Simulation summary

formula & space group & system & theory & result \\
\hline
monoclinic Sc2Zr2O7(1 1 0) surface & No. 12 & 15.8-Å-thick slab & r2SCAN & electron affinity 2.7 eV \\
monoclinic TaPt2S2Se4 & No. 8 & - & optB88-vdW & density of states within about 0.4 eV of the Fermi level 0.383 states/eV per atom \\
K2HfTeO6 & Fm-3m & - & HSE06 & computed widest gap near the Fermi level 4.365 eV; computed gap between filled and empty levels 4.365 eV \\
VMnNi14 & P4/mmm & - & N12 & density of states within about 0.4 eV of the Fermi level 1.512 states/eV per atom; spin polarisation near the Fermi level -22.39 %; largest spin moment on one atom 2.990 μB \\
chalcopyrite ZnSnP2 & I-42d & Y substituting for Sn, 1 in 8 & rev-vdW-DF2 & substitution energy -0.8 eV \\
tetragonal Ti2Au2AlTl & No. 115 & - & HISS & computed band gap 0.8 eV \\
monoclinic Hf2Zr4PtAu3Ni2Al6 & No. 8 & - & r2SCAN & density of states within about 0.4 eV of the Fermi level 0.455 states/eV per atom; energy of mixing from HfZr2Pt2NiAl3 and HfZr2Au2NiAl3 in the Amm2 structure 0.963 meV/atom \\
Au2Cu3 & - & film, in (001) orientation,, roughly 15 angstroms thick & HSE06 & computed band gap 0.0 eV \\